DFT results

Li3NdBi2 intermetallic (P-3m1), (01-11)-oriented surface, terminated by Li over Li and Bi and, on the other side, terminated by Li over Bi / r2SCAN meta-GGA / mean specific surface energy 0.54 J m⁻² / half the trace of the mean surface stress tensor (tensile positive) 0.4 N/m
KLiYF5 (P21/c), Ba on K's site, in the growth that favours it most / r²SCAN with HSE06 band edges / defect formation energy E^f for a mid-gap Fermi level -2.25 eV